Computed values

GeHf2O6 in C222
functional: r²SCAN
electron effective mass m*: 0.63 m0